Crystal	Space group	Case	Theory	Remark	Result
titanium(III) nitride	Fm-3m, #225	I interstitial, energetically most favorable site, I dislodges N and takes its place, 6 Ti and 13 N around I, host N moved off regular sites, for HI decomposing to dissolved I and free H2	DFT (r2SCAN)	not checked against measurements; the small cell strains the interstitial, raising its energy	solution energy (without zero-point energy) 15.08 eV; solution energy (with zero-point energy) 15.11 eV
Mo3Al	Pm-3n, #223	bound F–vacancy pair, with the vacancy on the Al site,, F neighboring 5 Mo, incl. Al vacancy formation, μ_F from F2(g), μ_Al from pure Al	PBEsol on rescaled r2SCAN geometries	not checked against measurements	solution energy (without zero-point energy) 2.42 eV; solution energy (with zero-point energy from r2SCAN) 2.45 eV
ruthenium monoaluminide	Pm-3m, #221	substitutional Cu on the Al site, chemical-potential range limited by precipitation of the pure elements or by vacancies forming spontaneously, without other compounds as competing phases	RPBE on r2SCAN geometries	not checked against measurements	solution energy (Ru-rich, Cu from bulk Cu) 0.95 eV; solution energy (Al-rich, Cu from bulk Cu) 2.22 eV
tantalum(IV) carbide	Fm-3m, #225	substitutional Ru on the C site	optB86b-vdW on r2SCAN geometries	not checked against measurements	solution energy (against bulk Ru and diamond) 5.47 eV
a-Si:H (10% H, H12Si108 cell)	-	one HCl molecule, most stable site in a single supercell, center 2.52 Å from the nearest unperturbed host atom, shortest guest–host distance d(Cl–H) = 2.56 Å	PBE0-D3(BJ) on r2SCAN+rVV10 geometries	not checked against measurements; a learned potential made the glass; for the intact gas, which may also react with the glass	solution energy (from the free gas, negative if bound) -0.43 eV
extra Ga atom in OSG (SiCOH) with a CH3:Si ratio of 1:3	-	net charge 0, mean of per-cell minimum-energy sites	HSE06 on r2SCAN geometries	not checked against measurements; the glass is a bond-switching model	solution energy (against a free Ga atom) -0.11 eV
tantalum(III) nitride	P-6m2, #187	bound H–vacancy pair, with the vacancy on the Ta site,, H coordinated by 2 Ta and 4 N, vacancy formation energy included, H referenced to H2 gas and removed Ta to elemental Ta	PBEsol on rescaled r2SCAN geometries	not checked against measurements	solution energy (without zero-point energy) 3.29 eV; solution energy (with zero-point energy from r2SCAN) 3.43 eV
tungsten silicide	I4/mmm, #139	Na interstitial	optB86b-vdW on r2SCAN geometries	not checked against measurements; may not be converged with the cell's size; it pushes an atom of Si off its site	solution energy (against bulk Na) 7.77 eV
Ga_i in CDO (SiCOH), CH3/Si = 2/3	-	charge q = +2, EF − E_VBM = Eg/2, mean of the per-cell minimum-energy sites	PBEsol on r2SCAN geometries	not checked against measurements; the glass is a bond-switching model	solution energy (against bulk Ga) 4.70 eV; solution energy (against a free Ga atom) 1.63 eV
IrAl	Pm-3m, #221	bound S–vacancy pair, with the vacancy on the Ir site,, S neighbouring 8 Al and 1 Ir, vacancy creation included, S from H2S precursor giving off H2, Ir removed to its elemental phase	DFT (r2SCAN)	not checked against measurements; the real crystal is probably full of vacancies, unlike this ideal one	solution energy (without zero-point energy) 4.09 eV; solution energy (with zero-point energy) 4.00 eV
WC	P-6m2	interstitial Mo	RPBE on r2SCAN geometries	not checked against measurements	solution energy (against bulk Mo) 10.89 eV
Ru_i in CDO (SiCOH), CH3/Si = 2/3	-	charge q = +1, EF − E_VBM = Eg/2, mean of the per-cell minimum-energy sites	HSE06 on r2SCAN geometries	not checked against measurements; the glass is a bond-switching model	solution energy (against a free Ru atom) -1.21 eV
added Ru atom in a-MoN	-	relaxation started from the biggest holes in the network, averaged over sites	PBEsol on r2SCAN geometries	not checked against measurements; a learned potential made the glass	solution energy (against bulk Ru) 0.69 eV
vitreous TiO2	-	one He atom, most stable site in a single supercell, center 2.32 Å from the nearest unperturbed host atom, shortest guest–host distance d(He–O) = 2.40 Å	r2SCAN on r2SCAN+rVV10 geometries	not checked against measurements; a learned potential made the glass	solution energy (from the free gas, negative if bound) 0.22 eV
sp²-bonded amorphous BN	-	one HF molecule, most stable site in a single supercell, center 2.79 Å from the nearest unperturbed host atom, shortest guest–host distance d(H–N) = 1.75 Å	PBE0-D3(BJ) on r2SCAN+rVV10 geometries	not checked against measurements; the glass is a bond-switching model; for the intact gas, which may also react with the glass	solution energy (from the free gas, negative if bound) -0.53 eV
hafnium metal	P6_3/mmc, #194	substitutional Cu impurity	PBEsol on r2SCAN geometries	not checked against measurements	solution energy (against bulk Cu) 0.54 eV
iridium	Fm-3m, #225	B bound to a monovacancy, vacancy creation plus B insertion beside 5 Ir, B2H6 dissociating to supply B and give off H2	r2SCAN+rVV10 on rescaled r2SCAN geometries	not checked against measurements	solution energy (without zero-point energy) 1.64 eV; solution energy (with zero-point energy from r2SCAN) 1.30 eV
zirconium boride	P6/mmm, #191	W interstitial	optB86b-vdW on r2SCAN geometries	not checked against measurements; may not be converged with the cell's size; it pushes an atom of B off its site	solution energy (against bulk W) 12.44 eV
an extra Na atom in amorphous Zn2SiO4	-	charge +1, Fermi level at mid-gap, mean over cells' lowest sites	r2SCAN+rVV10 on r2SCAN geometries	not checked against measurements; a learned potential made the glass; the glass settled further in some cells	solution energy (against bulk Na) -3.13 eV; solution energy (against a free Na atom) -4.26 eV
MoSi2	I4/mmm	Ni on Mo's site, rich limits set by the pure elements or spontaneous vacancies, ignoring other compounds	DFT (r2SCAN)	not checked against measurements; may not be converged with the cell's size	solution energy (Mo-rich, Ni from bulk Ni) 2.38 eV; solution energy (Si-rich, Ni from bulk Ni) 0.97 eV
rhodium monosilicide	Pnma, #62	bound H–vacancy pair, with the vacancy on the Si site,, H neighboring 3 Rh, incl. Si vacancy formation, μ_H from H2(g), μ_Si from pure Si	DFT (r2SCAN)	not checked against measurements	solution energy (without zero-point energy) 2.58 eV; solution energy (with zero-point energy) 2.60 eV
hafnium(III) nitride	Fm-3m, #225	substitutional Ta on the Hf site	optB86b-vdW on r2SCAN geometries	not checked against measurements	solution energy (against bulk Ta and bulk Hf) 1.62 eV
SiCO glass without hydrogen (carbon content 9 at.%, represented by Si42C10O64)	-	one CO2 molecule, most stable site in a single supercell, center 2.86 Å from the nearest unperturbed host atom, shortest guest–host distance d(C–O) = 2.86 Å	r2SCAN on r2SCAN+rVV10 geometries	not checked against measurements; the glass is a bond-switching model; for the intact gas, which may also react with the glass	solution energy (from the free gas, negative if bound) -0.23 eV
hydrogenated amorphous silicon carbonitride (SiCN:H) with 39% H (modelled as Si36N22C28H54)	-	one Xe atom, at one cell's lowest site, centred 2.69 Å from the nearest atom of the undisturbed glass, closest contact Xe to H 2.78 Å	r2SCAN on r2SCAN+rVV10 geometries	not checked against measurements; the glass is a bond-switching model	solution energy (from the free gas, negative if bound) 0.12 eV